First-principles data

## BaPt2Sn (space group Pnma)
r²SCAN results
optical dielectric constant (real part, 633 nm): -2.0
imaginary relative permittivity (2nk) at 633 nm: 18

## Al2GaNi9 (space group No. 123)
r²SCAN results
optical dielectric constant (real part, 633 nm): -13
imaginary relative permittivity (2nk) at 633 nm: 25